SiC (space group F4̄3m, no. 216), Zr substituting for Si at the (110) antiphase boundary, with an in-plane translation away from the ideal structure, q = 0; HSE06 on r²SCAN geometries (remark: not checked against measurements; the reference site may not be converged); ΔE_seg (site adjacent to the fault plane, nearest position, negative = segregation favored): 0.347 eV; segregation energy at the lowest-energy site near the fault (negative = bound): -0.543 eV
Ru (space group P6₃/mmc, no. 194), substitutional Pb solute on the Ru site at the (0001) deformation fault (I2); DFT (r2SCAN) (remark: not checked against measurements; the reference site may not be converged); ΔE_seg (site adjacent to the fault plane, nearest position, negative = segregation favored): -1.054 eV